Relaxed structures from a DFT study of these cases:
- H2 adsorbed on AlN(0001), with NH2 on three in four of the top Al atoms and NH3 on the rest, carrying the product of N-H* + RuCp2 → N-Ru(C5H5)* + CpH
- the reaction Ru(C5H5)* + H2 → RuH* + CpH on AlN(0001), with NH2 on three in four of the top Al atoms and NH3 on the rest, carrying the product of N-H* + RuCp2 → N-Ru(C5H5)* + CpH

They can include metastable forms and reference structures, such as a clean host or a free molecule. Learned potentials proposed many of the starting structures, and made any amorphous part.

A slab (Al48C5H40N60Ru), relaxed in r2SCAN+rVV10 with the first 57 atoms held:
154
Lattice="10.7517 0 0 -5.3759 9.3113 0 0 0 30" pbc="T T F"
H 1.787 0.009 6
H -0.886 1.552 6
H 1.786 3.095 6
H 7.163 3.113 6
H 4.49 4.656 6
H 1.787 6.216 6
H 7.163 6.199 6
H -0.885 7.759 6
H 1.787 9.303 6
N 7.169 0.002 7.022
N 4.48 1.552 7.023
N 9.854 1.552 7.022
N 1.793 3.106 7.022
N 7.169 3.103 7.022
N -0.896 4.656 7.023
N 4.478 4.656 7.022
N -3.583 6.209 7.023
N 1.793 6.206 7.022
N -0.897 7.76 7.023
N 4.48 7.759 7.023
N -3.583 9.31 7.023
Al 3.621 0.063 7.587
Al 0.896 1.552 7.617
Al 6.199 1.552 7.587
Al 3.62 3.04 7.587
Al -1.755 3.167 7.587
Al 0.823 4.656 7.587
Al 6.272 4.656 7.617
Al -1.755 6.144 7.587
Al 3.62 6.271 7.587
Al 0.896 7.76 7.617
Al 6.199 7.759 7.587
Al 3.621 9.248 7.587
N 3.584 0 9.482
N 8.96 0 9.482
N 0.896 1.552 9.482
N 6.272 1.552 9.482
N -1.792 3.104 9.482
N 3.584 3.104 9.482
N 0.896 4.656 9.482
N 6.272 4.656 9.482
N -1.792 6.208 9.482
N 3.584 6.208 9.482
N -4.48 7.759 9.482
N 0.896 7.759 9.482
Al 1.792 0 10.07
Al 7.168 0 10.07
Al -0.896 1.552 10.07
Al 4.48 1.552 10.07
Al 1.792 3.104 10.07
Al 7.168 3.104 10.07
Al -0.896 4.656 10.07
Al 4.48 4.656 10.07
Al -3.584 6.208 10.07
Al 1.792 6.208 10.07
Al -0.896 7.759 10.07
Al 4.48 7.759 10.07
N 4.474 1.552 11.945
N 7.168 3.109 11.948
N 4.483 4.656 11.947
N 7.168 6.203 11.948
N -0.893 7.759 11.949
N 1.792 9.304 11.948
N 1.787 0.005 11.951
N -0.891 1.555 11.953
N 1.789 3.099 11.954
N -0.894 4.658 11.962
N 1.792 6.21 11.952
N 4.48 7.76 11.961
Al 6.267 1.551 12.537
Al 8.961 0.008 12.562
Al 0.896 1.552 12.593
Al 3.585 3.106 12.568
Al 8.96 3.101 12.564
Al 0.905 4.655 12.568
Al 6.268 4.658 12.575
Al -1.795 6.214 12.568
Al 3.583 6.2 12.567
Al -4.471 7.757 12.563
Al 0.894 7.757 12.575
Al -1.796 9.31 12.565
N 6.267 1.548 14.4
N 3.59 3.109 14.443
N -4.469 7.745 14.44
N -1.797 9.306 14.437
N 8.959 0.012 14.451
N 0.889 1.553 14.479
N 8.954 3.105 14.456
N 0.907 4.66 14.453
N 6.265 4.652 14.451
N -1.791 6.214 14.455
N 3.586 6.205 14.454
N 0.896 7.761 14.457
Al 7.149 0.016 15.022
Al 4.486 1.544 15.026
Al 7.139 3.089 15.02
Al -0.892 4.66 14.984
Al 4.492 7.762 14.966
Al -0.899 1.556 15.102
Al 1.803 3.101 15.08
Al 4.482 4.656 15.091
Al 1.8 6.218 15.081
Al 7.175 6.191 15.092
Al -0.894 7.769 15.076
Al -3.581 9.307 15.091
N 7.188 0.096 16.903
N 4.5 1.561 16.899
N 7.136 2.992 16.903
N 1.716 3.121 16.947
N -0.776 4.743 16.931
N 4.526 4.747 16.932
N 7.189 6.141 16.932
N 1.857 6.346 16.942
N -0.849 7.698 16.941
N 4.474 7.797 16.913
N -3.563 9.285 16.94
N -0.833 1.525 16.97
H 8.104 2.798 17.14
H 8.144 0.318 17.151
H 3.811 0.873 17.215
H 4.065 2.441 17.157
H 0.071 4.22 17.224
H -0.701 5.75 17.179
H 3.582 7.385 17.233
H 4.579 8.771 17.226
H -0.074 2.095 17.333
H 1.896 2.198 17.334
H 2.474 3.685 17.321
H 6.977 3.93 17.26
H 0.986 6.727 17.305
H 5.261 7.253 17.268
H -1.746 7.966 17.336
H -3.605 8.334 17.295
H 1.707 8.476 17.296
H 1.012 0.439 17.353
H -1.59 4.375 17.409
H 1.968 5.474 17.444
H 6.406 5.706 17.405
H -0.233 8.396 17.358
H 4.945 4.052 17.541
H 3.899 5.315 17.479
H -2.812 6.343 17.571
H 9.184 1.581 17.667
Ru 6.196 1.524 18.265
H 4.215 0.232 19.942
C 6.452 0.329 19.997
C 5.116 0.829 19.966
C 5.185 2.271 19.994
C 6.57 2.626 20.035
H 4.349 2.955 20.03
H 1.35 8.594 19.98
C 7.373 1.435 20.07
H 6.952 3.639 20.054
H 8.443 1.379 20.214

A slab (Al48C5H42N60Ru), relaxed in r2SCAN+rVV10 with the first 57 atoms held:
156
Lattice="10.7517 0 0 -5.3759 9.3113 0 0 0 30" pbc="T T F"
H 1.787 0.009 6
H -0.886 1.552 6
H 1.786 3.095 6
H 7.163 3.113 6
H 4.49 4.656 6
H 1.787 6.216 6
H 7.163 6.199 6
H -0.885 7.759 6
H 1.787 9.303 6
N 7.169 0.002 7.022
N 4.48 1.552 7.023
N 9.854 1.552 7.022
N 1.793 3.106 7.022
N 7.169 3.103 7.022
N -0.896 4.656 7.023
N 4.478 4.656 7.022
N -3.583 6.209 7.023
N 1.793 6.206 7.022
N -0.897 7.76 7.023
N 4.48 7.759 7.023
N -3.583 9.31 7.023
Al 3.621 0.063 7.587
Al 0.896 1.552 7.617
Al 6.199 1.552 7.587
Al 3.62 3.04 7.587
Al -1.755 3.167 7.587
Al 0.823 4.656 7.587
Al 6.272 4.656 7.617
Al -1.755 6.144 7.587
Al 3.62 6.271 7.587
Al 0.896 7.76 7.617
Al 6.199 7.759 7.587
Al 3.621 9.248 7.587
N 3.584 0 9.482
N 8.96 0 9.482
N 0.896 1.552 9.482
N 6.272 1.552 9.482
N -1.792 3.104 9.482
N 3.584 3.104 9.482
N 0.896 4.656 9.482
N 6.272 4.656 9.482
N -1.792 6.208 9.482
N 3.584 6.208 9.482
N -4.48 7.759 9.482
N 0.896 7.759 9.482
Al 1.792 0 10.07
Al 7.168 0 10.07
Al -0.896 1.552 10.07
Al 4.48 1.552 10.07
Al 1.792 3.104 10.07
Al 7.168 3.104 10.07
Al -0.896 4.656 10.07
Al 4.48 4.656 10.07
Al -3.584 6.208 10.07
Al 1.792 6.208 10.07
Al -0.896 7.759 10.07
Al 4.48 7.759 10.07
N 1.788 0 11.949
N 4.476 1.552 11.948
N 1.79 3.102 11.947
N 7.168 3.109 11.949
N 4.484 4.655 11.948
N 1.792 9.305 11.947
N -0.892 1.554 11.953
N -0.897 4.658 11.961
N 1.792 6.213 11.952
N 7.165 6.203 11.953
N -0.891 7.758 11.95
N 4.48 7.758 11.961
Al 6.272 1.551 12.543
Al 8.959 0.004 12.564
Al 0.901 1.552 12.577
Al 3.582 3.108 12.565
Al 8.958 3.101 12.564
Al 0.904 4.657 12.56
Al 6.268 4.655 12.582
Al -1.798 6.216 12.567
Al 3.584 6.199 12.567
Al -4.474 7.757 12.571
Al 0.896 7.761 12.581
Al -1.795 9.308 12.56
N 6.273 1.55 14.409
N 3.581 3.11 14.442
N 0.902 4.66 14.44
N -1.795 9.305 14.432
N 8.958 0.008 14.45
N 0.904 1.552 14.451
N 8.956 3.106 14.458
N 6.265 4.646 14.462
N -1.798 6.217 14.455
N 3.585 6.2 14.453
N 6.275 7.748 14.457
N 0.897 7.768 14.466
Al 4.486 1.551 15
Al 7.146 3.087 15.045
Al -0.894 4.664 14.973
Al 4.48 7.76 14.981
Al 7.151 0.02 15.06
Al -0.885 1.56 15.072
Al 1.793 3.1 15.078
Al 4.476 4.65 15.097
Al 1.795 6.215 15.071
Al 7.169 6.19 15.101
Al -0.895 7.768 15.075
Al -3.58 9.309 15.08
N 7.178 0.143 16.942
N 4.468 1.495 16.872
N 9.86 1.464 16.932
N 7.161 2.954 16.928
N 1.682 3.177 16.941
N -0.782 4.74 16.915
N 4.521 4.677 16.936
N 7.131 6.134 16.943
N 1.863 6.314 16.933
N -0.865 7.655 16.942
N 4.373 7.716 16.924
N -3.738 9.209 16.916
H 4.036 0.61 17.116
H 8.112 0.522 17.158
H -0.043 0.932 17.168
H 3.814 2.196 17.199
H 8.066 2.584 17.205
H 0.094 4.243 17.187
H -0.727 5.752 17.161
H 3.475 7.234 17.162
H 7.099 3.884 17.331
H 1.016 6.724 17.316
H 5.158 7.185 17.301
H -1.779 7.861 17.333
H -3.788 8.261 17.278
H 4.383 8.646 17.339
H 1.419 2.328 17.421
H 2.514 3.542 17.391
H -1.588 4.352 17.394
H 1.925 5.407 17.381
H 6.354 5.624 17.354
H -0.241 8.302 17.421
H 1.803 8.54 17.383
H -0.811 2.306 17.486
H 4.926 3.921 17.482
H 3.89 5.2 17.522
H 2.156 0.46 17.575
H -2.877 6.268 17.608
Ru 6.115 1.549 18.287
H 10.029 0.369 19.525
H 3.861 2.332 19.907
C 5.277 0.582 20.005
C 4.878 1.966 19.96
C 6.048 2.782 20.02
H 6.059 3.864 20.035
C 6.712 0.574 20.068
C 7.2 1.916 20.106
H -0.75 9.032 20.052
H 1.954 8.997 20.086
H 4.919 9.281 20.095
H 8.23 2.218 20.226

A slab (Al48C5H42N60Ru), relaxed in r2SCAN+rVV10 with the first 57 atoms held:
156
Lattice="10.7517 0 0 -5.3759 9.3113 0 0 0 30" pbc="T T F"
H 1.787 0.009 6
H -0.886 1.552 6
H 1.786 3.095 6
H 7.163 3.113 6
H 4.49 4.656 6
H 1.787 6.216 6
H 7.163 6.199 6
H -0.885 7.759 6
H 1.787 9.303 6
N 7.169 0.002 7.022
N 4.48 1.552 7.023
N 9.854 1.552 7.022
N 1.793 3.106 7.022
N 7.169 3.103 7.022
N -0.896 4.656 7.023
N 4.478 4.656 7.022
N -3.583 6.209 7.023
N 1.793 6.206 7.022
N -0.897 7.76 7.023
N 4.48 7.759 7.023
N -3.583 9.31 7.023
Al 3.621 0.063 7.587
Al 0.896 1.552 7.617
Al 6.199 1.552 7.587
Al 3.62 3.04 7.587
Al -1.755 3.167 7.587
Al 0.823 4.656 7.587
Al 6.272 4.656 7.617
Al -1.755 6.144 7.587
Al 3.62 6.271 7.587
Al 0.896 7.76 7.617
Al 6.199 7.759 7.587
Al 3.621 9.248 7.587
N 3.584 0 9.482
N 8.96 0 9.482
N 0.896 1.552 9.482
N 6.272 1.552 9.482
N -1.792 3.104 9.482
N 3.584 3.104 9.482
N 0.896 4.656 9.482
N 6.272 4.656 9.482
N -1.792 6.208 9.482
N 3.584 6.208 9.482
N -4.48 7.759 9.482
N 0.896 7.759 9.482
Al 1.792 0 10.07
Al 7.168 0 10.07
Al -0.896 1.552 10.07
Al 4.48 1.552 10.07
Al 1.792 3.104 10.07
Al 7.168 3.104 10.07
Al -0.896 4.656 10.07
Al 4.48 4.656 10.07
Al -3.584 6.208 10.07
Al 1.792 6.208 10.07
Al -0.896 7.759 10.07
Al 4.48 7.759 10.07
N 4.474 1.552 11.945
N 7.168 3.109 11.948
N 4.483 4.657 11.947
N 7.168 6.203 11.949
N -0.892 7.759 11.949
N 1.793 9.304 11.948
N 1.786 0.005 11.951
N -0.891 1.555 11.953
N 1.79 3.099 11.954
N -0.894 4.657 11.962
N 1.792 6.21 11.952
N 4.48 7.759 11.961
Al 6.267 1.551 12.537
Al 8.961 0.008 12.562
Al 0.896 1.552 12.593
Al 3.585 3.106 12.568
Al 8.959 3.101 12.565
Al 0.905 4.655 12.568
Al 6.268 4.658 12.575
Al -1.795 6.214 12.568
Al 3.583 6.2 12.567
Al -4.471 7.757 12.564
Al 0.894 7.757 12.575
Al -1.796 9.31 12.564
N 6.267 1.548 14.4
N 3.59 3.11 14.442
N -4.469 7.744 14.441
N -1.797 9.306 14.436
N 8.959 0.012 14.451
N 0.889 1.553 14.479
N 8.954 3.104 14.456
N 0.907 4.66 14.453
N 6.266 4.652 14.452
N -1.79 6.214 14.455
N 3.586 6.205 14.454
N 0.897 7.761 14.456
Al 7.149 0.016 15.021
Al 4.486 1.544 15.026
Al 7.139 3.088 15.021
Al -0.892 4.66 14.984
Al 4.492 7.762 14.967
Al -0.899 1.556 15.102
Al 1.803 3.101 15.08
Al 4.482 4.656 15.092
Al 1.8 6.218 15.081
Al 7.175 6.191 15.093
Al -0.894 7.77 15.074
Al -3.581 9.307 15.091
N 7.187 0.095 16.902
N 4.499 1.565 16.899
N 7.135 2.991 16.905
N 1.714 3.121 16.946
N -0.775 4.741 16.93
N 4.526 4.75 16.933
N 7.193 6.142 16.934
N 1.855 6.346 16.943
N -0.849 7.706 16.94
N 4.474 7.799 16.913
N -3.563 9.286 16.94
N -0.833 1.524 16.97
H 8.104 2.802 17.143
H 8.141 0.319 17.152
H 3.806 0.881 17.215
H 4.069 2.448 17.155
H 0.07 4.216 17.224
H -0.696 5.747 17.177
H 3.583 7.386 17.235
H 4.577 8.775 17.224
H -0.073 2.094 17.332
H 1.896 2.197 17.333
H 2.471 3.686 17.323
H 6.972 3.928 17.262
H 0.985 6.731 17.304
H 5.262 7.257 17.27
H -1.747 7.977 17.329
H -3.603 8.335 17.297
H 1.708 8.475 17.295
H 1.012 0.439 17.353
H -1.59 4.38 17.412
H 1.963 5.475 17.447
H 6.409 5.71 17.409
H -0.235 8.409 17.352
H 4.944 4.057 17.543
H 3.896 5.318 17.476
H -2.808 6.344 17.573
H 9.184 1.582 17.666
Ru 6.194 1.52 18.266
H -1.013 6.713 19.476
H 4.188 0.268 19.937
C 6.427 0.318 19.999
C 5.101 0.846 19.966
C 5.199 2.286 19.996
C 6.592 2.611 20.038
H 4.377 2.987 20.032
H 1.302 8.577 19.985
C 7.37 1.405 20.072
H 6.995 3.616 20.057
H -1.198 6.387 20.121
H 8.438 1.327 20.218

A slab (Al48C5H40N60Ru), relaxed in r2SCAN+rVV10 with the first 57 atoms held:
154
Lattice="10.7517 0 0 -5.3759 9.3113 0 0 0 30" pbc="T T F"
H 1.787 0.009 6
H -0.886 1.552 6
H 1.786 3.095 6
H 7.163 3.113 6
H 4.49 4.656 6
H 1.787 6.216 6
H 7.163 6.199 6
H -0.885 7.759 6
H 1.787 9.303 6
N 7.169 0.002 7.022
N 4.48 1.552 7.023
N 9.854 1.552 7.022
N 1.793 3.106 7.022
N 7.169 3.103 7.022
N -0.896 4.656 7.023
N 4.478 4.656 7.022
N -3.583 6.209 7.023
N 1.793 6.206 7.022
N -0.897 7.76 7.023
N 4.48 7.759 7.023
N -3.583 9.31 7.023
Al 3.621 0.063 7.587
Al 0.896 1.552 7.617
Al 6.199 1.552 7.587
Al 3.62 3.04 7.587
Al -1.755 3.167 7.587
Al 0.823 4.656 7.587
Al 6.272 4.656 7.617
Al -1.755 6.144 7.587
Al 3.62 6.271 7.587
Al 0.896 7.76 7.617
Al 6.199 7.759 7.587
Al 3.621 9.248 7.587
N 3.584 0 9.482
N 8.96 0 9.482
N 0.896 1.552 9.482
N 6.272 1.552 9.482
N -1.792 3.104 9.482
N 3.584 3.104 9.482
N 0.896 4.656 9.482
N 6.272 4.656 9.482
N -1.792 6.208 9.482
N 3.584 6.208 9.482
N -4.48 7.759 9.482
N 0.896 7.759 9.482
Al 1.792 0 10.07
Al 7.168 0 10.07
Al -0.896 1.552 10.07
Al 4.48 1.552 10.07
Al 1.792 3.104 10.07
Al 7.168 3.104 10.07
Al -0.896 4.656 10.07
Al 4.48 4.656 10.07
Al -3.584 6.208 10.07
Al 1.792 6.208 10.07
Al -0.896 7.759 10.07
Al 4.48 7.759 10.07
N 4.474 1.552 11.945
N 7.168 3.109 11.948
N 4.483 4.656 11.947
N 7.168 6.202 11.948
N -0.893 7.759 11.949
N 1.793 9.304 11.948
N 1.786 0.005 11.951
N -0.891 1.555 11.953
N 1.789 3.098 11.954
N -0.894 4.657 11.962
N 1.792 6.21 11.952
N 4.48 7.759 11.961
Al 6.267 1.551 12.537
Al 8.961 0.008 12.561
Al 0.896 1.552 12.592
Al 3.585 3.106 12.567
Al 8.959 3.101 12.565
Al 0.905 4.655 12.567
Al 6.268 4.658 12.575
Al -1.795 6.214 12.568
Al 3.583 6.2 12.566
Al -4.47 7.756 12.563
Al 0.894 7.756 12.574
Al -1.796 9.31 12.565
N 6.267 1.548 14.4
N 3.59 3.11 14.442
N -4.469 7.744 14.441
N -1.797 9.306 14.437
N 8.96 0.011 14.45
N 0.889 1.553 14.48
N 8.954 3.105 14.457
N 0.907 4.659 14.452
N 6.266 4.651 14.451
N -1.79 6.214 14.454
N 3.586 6.205 14.453
N 0.896 7.761 14.456
Al 7.149 0.016 15.019
Al 4.486 1.545 15.025
Al 7.139 3.088 15.023
Al -0.892 4.66 14.984
Al 4.491 7.761 14.965
Al -0.898 1.556 15.102
Al 1.803 3.1 15.079
Al 4.482 4.657 15.091
Al 1.8 6.218 15.079
Al 7.175 6.189 15.092
Al -0.894 7.77 15.076
Al -3.581 9.306 15.09
N 7.192 0.096 16.899
N 4.502 1.564 16.897
N 7.137 2.987 16.906
N 1.716 3.12 16.946
N -0.775 4.742 16.93
N 4.528 4.751 16.931
N 7.205 6.127 16.93
N 1.856 6.346 16.941
N -0.849 7.704 16.941
N 4.469 7.795 16.912
N -3.563 9.281 16.94
N -0.831 1.524 16.97
H 8.148 0.32 17.143
H 8.106 2.79 17.138
H 3.81 0.88 17.213
H 4.075 2.448 17.156
H 0.07 4.218 17.225
H -0.701 5.749 17.179
H 3.573 7.385 17.228
H 4.579 8.767 17.228
H -0.072 2.095 17.332
H 1.897 2.196 17.332
H 2.474 3.683 17.323
H 6.986 3.927 17.263
H 0.985 6.727 17.305
H 5.249 7.243 17.269
H -1.742 7.984 17.335
H -3.607 8.329 17.294
H 1.714 8.477 17.294
H 1.012 0.435 17.353
H -1.593 4.377 17.405
H 1.969 5.475 17.443
H 6.42 5.717 17.419
H -0.225 8.396 17.354
H 4.955 4.061 17.539
H 3.894 5.312 17.477
H -2.8 6.364 17.563
H 9.188 1.576 17.669
Ru 6.196 1.517 18.265
H 4.077 0.459 19.905
C 6.304 0.281 19.99
C 5.042 0.944 19.957
C 5.276 2.367 20.003
C 6.697 2.55 20.045
H 1.071 8.52 19.974
C 7.349 1.274 20.07
H 4.527 3.143 20.066
H 7.2 3.508 20.073
H 8.405 1.091 20.208

A slab (Al48C5H40N60Ru), relaxed in r2SCAN+rVV10 with the first 57 atoms held:
154
Lattice="10.7517 0 0 -5.3759 9.3113 0 0 0 30" pbc="T T F"
H 1.787 0.009 6
H -0.886 1.552 6
H 1.786 3.095 6
H 7.163 3.113 6
H 4.49 4.656 6
H 1.787 6.216 6
H 7.163 6.199 6
H -0.885 7.759 6
H 1.787 9.303 6
N 7.169 0.002 7.022
N 4.48 1.552 7.023
N 9.854 1.552 7.022
N 1.793 3.106 7.022
N 7.169 3.103 7.022
N -0.896 4.656 7.023
N 4.478 4.656 7.022
N -3.583 6.209 7.023
N 1.793 6.206 7.022
N -0.897 7.76 7.023
N 4.48 7.759 7.023
N -3.583 9.31 7.023
Al 3.621 0.063 7.587
Al 0.896 1.552 7.617
Al 6.199 1.552 7.587
Al 3.62 3.04 7.587
Al -1.755 3.167 7.587
Al 0.823 4.656 7.587
Al 6.272 4.656 7.617
Al -1.755 6.144 7.587
Al 3.62 6.271 7.587
Al 0.896 7.76 7.617
Al 6.199 7.759 7.587
Al 3.621 9.248 7.587
N 3.584 0 9.482
N 8.96 0 9.482
N 0.896 1.552 9.482
N 6.272 1.552 9.482
N -1.792 3.104 9.482
N 3.584 3.104 9.482
N 0.896 4.656 9.482
N 6.272 4.656 9.482
N -1.792 6.208 9.482
N 3.584 6.208 9.482
N -4.48 7.759 9.482
N 0.896 7.759 9.482
Al 1.792 0 10.07
Al 7.168 0 10.07
Al -0.896 1.552 10.07
Al 4.48 1.552 10.07
Al 1.792 3.104 10.07
Al 7.168 3.104 10.07
Al -0.896 4.656 10.07
Al 4.48 4.656 10.07
Al -3.584 6.208 10.07
Al 1.792 6.208 10.07
Al -0.896 7.759 10.07
Al 4.48 7.759 10.07
N 1.788 0 11.949
N 4.476 1.552 11.948
N 1.79 3.102 11.947
N 7.168 3.109 11.949
N 4.484 4.655 11.948
N 1.793 9.305 11.947
N -0.892 1.553 11.953
N -0.897 4.658 11.961
N 1.792 6.213 11.952
N 7.165 6.203 11.952
N -0.891 7.758 11.95
N 4.48 7.758 11.961
Al 6.272 1.551 12.543
Al 8.959 0.004 12.564
Al 0.901 1.552 12.578
Al 3.582 3.108 12.565
Al 8.958 3.101 12.564
Al 0.904 4.656 12.56
Al 6.268 4.655 12.582
Al -1.798 6.216 12.567
Al 3.584 6.2 12.568
Al -4.475 7.757 12.572
Al 0.896 7.761 12.581
Al -1.795 9.308 12.56
N 6.272 1.55 14.408
N 3.581 3.11 14.442
N 0.902 4.66 14.44
N -1.795 9.305 14.433
N 8.958 0.008 14.45
N 0.904 1.552 14.452
N 8.956 3.106 14.458
N 6.265 4.646 14.462
N -1.797 6.217 14.455
N 3.585 6.201 14.453
N 6.275 7.748 14.458
N 0.897 7.767 14.465
Al 4.486 1.552 15
Al 7.146 3.086 15.044
Al -0.894 4.663 14.972
Al 4.479 7.761 14.982
Al 7.151 0.02 15.058
Al -0.885 1.56 15.075
Al 1.793 3.1 15.079
Al 4.476 4.65 15.097
Al 1.795 6.215 15.071
Al 7.17 6.189 15.101
Al -0.895 7.768 15.075
Al -3.581 9.309 15.081
N 7.176 0.142 16.94
N 4.466 1.489 16.871
N 9.858 1.462 16.933
N 7.154 2.952 16.927
N 1.684 3.176 16.941
N -0.783 4.737 16.915
N 4.526 4.681 16.937
N 7.135 6.13 16.943
N 1.862 6.311 16.933
N -0.864 7.655 16.942
N 4.371 7.717 16.927
N -3.738 9.207 16.918
H 4.038 0.599 17.104
H 8.109 0.522 17.157
H -0.047 0.933 17.179
H 3.806 2.182 17.204
H 8.057 2.579 17.207
H 0.093 4.239 17.188
H -0.726 5.749 17.162
H 3.473 7.233 17.162
H 7.095 3.883 17.328
H 1.015 6.722 17.315
H 5.155 7.185 17.303
H -1.777 7.859 17.336
H -3.782 8.257 17.276
H 4.38 8.648 17.341
H 1.406 2.331 17.419
H 2.515 3.533 17.399
H -1.589 4.35 17.392
H 1.92 5.401 17.376
H 6.354 5.627 17.355
H -0.239 8.302 17.421
H 1.802 8.537 17.377
H -0.835 2.296 17.501
H 4.918 3.916 17.479
H 3.881 5.194 17.518
H 2.162 0.457 17.573
H -2.875 6.269 17.609
Ru 6.111 1.545 18.286
H 4.264 0.067 20.011
C 5.086 0.769 19.993
C 4.99 2.209 19.976
C 6.319 2.732 20.029
H 4.079 2.792 19.966
H 6.572 3.785 20.028
C 6.477 0.439 20.051
C 7.256 1.643 20.105
H 1.502 8.744 20.059
H 8.327 1.714 20.233

A slab (Al48H36N60Ru), relaxed in r2SCAN+rVV10 with the first 57 atoms held:
145
Lattice="10.7517 0 0 -5.3759 9.3113 0 0 0 30" pbc="T T F"
H 1.787 0.009 6
H -0.886 1.552 6
H 1.786 3.095 6
H 7.163 3.113 6
H 4.49 4.656 6
H 1.787 6.216 6
H 7.163 6.199 6
H -0.885 7.759 6
H 1.787 9.303 6
N 7.169 0.002 7.022
N 4.48 1.552 7.023
N 9.854 1.552 7.022
N 1.793 3.106 7.022
N 7.169 3.103 7.022
N -0.896 4.656 7.023
N 4.478 4.656 7.022
N -3.583 6.209 7.023
N 1.793 6.206 7.022
N -0.897 7.76 7.023
N 4.48 7.759 7.023
N -3.583 9.31 7.023
Al 3.621 0.063 7.587
Al 0.896 1.552 7.617
Al 6.199 1.552 7.587
Al 3.62 3.04 7.587
Al -1.755 3.167 7.587
Al 0.823 4.656 7.587
Al 6.272 4.656 7.617
Al -1.755 6.144 7.587
Al 3.62 6.271 7.587
Al 0.896 7.76 7.617
Al 6.199 7.759 7.587
Al 3.621 9.248 7.587
N 3.584 0 9.482
N 8.96 0 9.482
N 0.896 1.552 9.482
N 6.272 1.552 9.482
N -1.792 3.104 9.482
N 3.584 3.104 9.482
N 0.896 4.656 9.482
N 6.272 4.656 9.482
N -1.792 6.208 9.482
N 3.584 6.208 9.482
N -4.48 7.759 9.482
N 0.896 7.759 9.482
Al 1.792 0 10.07
Al 7.168 0 10.07
Al -0.896 1.552 10.07
Al 4.48 1.552 10.07
Al 1.792 3.104 10.07
Al 7.168 3.104 10.07
Al -0.896 4.656 10.07
Al 4.48 4.656 10.07
Al -3.584 6.208 10.07
Al 1.792 6.208 10.07
Al -0.896 7.759 10.07
Al 4.48 7.759 10.07
N 1.789 0.005 11.949
N 4.477 1.551 11.949
N 4.482 4.657 11.947
N 7.167 6.202 11.945
N -0.891 1.554 11.951
N 1.79 3.1 11.953
N 7.165 3.106 11.952
N -0.894 4.656 11.959
N 1.791 6.212 11.952
N -0.891 7.759 11.95
N 4.479 7.76 11.959
N 1.791 9.307 11.952
Al 8.961 0.008 12.56
Al 6.266 1.55 12.555
Al 0.897 1.552 12.587
Al 3.585 3.105 12.567
Al 8.959 3.102 12.561
Al 0.905 4.657 12.566
Al 6.268 4.658 12.574
Al -1.796 6.212 12.563
Al 3.582 6.201 12.565
Al -4.47 7.757 12.558
Al 0.895 7.758 12.58
Al -1.794 9.31 12.567
N 8.963 0.012 14.449
N 6.263 1.544 14.435
N 3.59 3.109 14.442
N 8.955 3.104 14.448
N 0.906 4.663 14.449
N 6.263 4.653 14.449
N -1.795 6.208 14.444
N -4.467 7.747 14.432
N -1.795 9.306 14.44
N 0.891 1.555 14.47
N 3.586 6.207 14.452
N 0.9 7.765 14.464
Al 7.16 0.009 15.035
Al 4.471 1.544 15.041
Al 7.148 3.1 15.034
Al -0.893 4.66 14.982
Al 4.497 7.761 14.963
Al -0.895 1.561 15.087
Al 1.799 3.104 15.075
Al 4.48 4.658 15.082
Al 1.8 6.218 15.086
Al 7.174 6.194 15.086
Al -0.897 7.761 15.075
Al -3.582 9.307 15.084
N 1.809 0.014 16.929
N 7.295 0.028 16.938
N 4.377 1.565 16.936
N 7.13 3.005 16.907
N 1.703 3.129 16.938
N -0.783 4.75 16.922
N 4.505 4.731 16.924
N 7.147 6.185 16.93
N 1.866 6.352 16.943
N -0.857 7.634 16.918
N 4.53 7.796 16.907
N -0.804 1.533 16.954
H 8.247 0.317 17.156
H 3.626 0.919 17.218
H 4.037 2.494 17.193
H 8.084 2.81 17.187
H 0.063 4.232 17.223
H -0.711 5.771 17.152
H 5.359 7.286 17.229
H 4.617 8.772 17.22
H 0.995 0.45 17.342
H -0.031 2.111 17.281
H 1.886 2.211 17.335
H 2.444 3.707 17.322
H 6.948 3.925 17.295
H 0.992 6.725 17.311
H 3.667 7.362 17.264
H -1.76 7.825 17.338
H -3.532 8.395 17.333
H 1.861 8.387 17.299
H -1.596 4.384 17.402
H 6.384 5.687 17.372
H -0.285 8.335 17.413
H 4.998 4.087 17.525
H 3.922 5.324 17.491
H 1.999 5.494 17.462
H 9.222 1.67 17.643
H -2.832 6.284 17.568
Ru 6.069 1.258 17.995
H 5.41 0.039 18.826
